{"formula": "gas-phase dissociative ionization e⁻ + InH3(PMe3) → InH3 + PMe3⁺ + 2 e⁻", "xc": "r2SCAN-D4//ωB97X-D3(BJ)", "remark": "not checked against measurements", "thermochemical threshold at 0 K [eV]": 8.45}